Compound, Space group, Case, Theory, Remark, Core-level W 4f binding-energy shift (relative to W on Hf's site at charge +2) [eV]
ordered Hf0.5Zr0.5O2, "Pc, monoclinic", "tungsten substituting for hafnium adjacent to magnesium substituting for hafnium, polar orthorhombic phase, Hf and Zr in alternate (001) planes, charge 0, atom: W with 7 O at 1.79 to 2.22 Å, part of the defect", HSE06 ΔSCF on r2SCAN geometries, "such values missed their lab check, which had only other elements", -0.41